First-principles data

r²SCAN + T-matrix and Boltzmann transport run on 4H-SiC (space group P63mc), Te on C's site, 4H polytype, quasi-cubic (k) C site, neutral, 1e20 defects/cm³ (remark: this method missed its lab check) finished: average inverse relaxation time for phonon-defect scattering at 2 THz (mass term only) = 1.6 ns⁻¹, average inverse relaxation time for phonon-defect scattering at 3 THz (mass term only) = 14 ns⁻¹, average inverse relaxation time for phonon-defect scattering at 4 THz (mass term only) = 110 ns⁻¹, average inverse relaxation time for phonon-defect scattering at 6 THz (mass term only) = 280 ns⁻¹, average inverse relaxation time for phonon-defect scattering at 8 THz (mass term only) = 76 ns⁻¹, average inverse relaxation time for phonon-defect scattering at 12 THz (mass term only) = 77 ns⁻¹
HSE06 (partly with r²SCAN force constants) + T-matrix and Boltzmann transport run on monoclinic Ga2O3, Na_Ga, 1×10²⁰ defects per cm³ on octahedral gallium sites, each of charge -2, ignoring scattering by free electrons and holes (remark: the same calculation in r2SCAN missed its lab check on dopants that give free carriers; the longest shear waves are probably too slow) finished: average inverse relaxation time for phonon-defect scattering at 1 THz (mass term only) = 0.034 ns⁻¹